Computed values

AgCuHgSiTe4 (I-4) by LDA → transverse sound velocity vt of the polycrystalline aggregate 1.717 km/s, elastic Debye temperature θD 188.0 K
OS2Y2 (Ibam) by PBEsol → transverse sound velocity vt of the polycrystalline aggregate 3.100 km/s, elastic Debye temperature θD 387.9 K
Ag2S3SeSiSr (P1) by PBEsol → transverse sound velocity vt of the polycrystalline aggregate 1.921 km/s, elastic Debye temperature θD 229.7 K
ordered In0.5Al0.5BSb2 (Pmm2) by PET-MAD-S 1.6 (machine-learned potential) → transverse sound velocity vt of the polycrystalline aggregate 2.590 km/s, elastic Debye temperature θD 295.3 K
ordered Sr0.5Ca1.5NF (R-3m) by PET-MAD-S 1.6 (machine-learned potential) → transverse sound velocity vt of the polycrystalline aggregate 3.659 km/s, elastic Debye temperature θD 474.4 K
CuPt2Ta (Pmmm) by PBEsol → transverse sound velocity vt of the polycrystalline aggregate 2.393 km/s, elastic Debye temperature θD 326.3 K
Rb2Li3I5 (C2/m) by r2SCAN → transverse sound velocity vt of the polycrystalline aggregate 1.354 km/s, elastic Debye temperature θD 134.9 K
ordered Sr0.25Ca0.75Cl2 (Pm-3m) by PBEsol → transverse sound velocity vt of the polycrystalline aggregate 2.268 km/s, elastic Debye temperature θD 259.4 K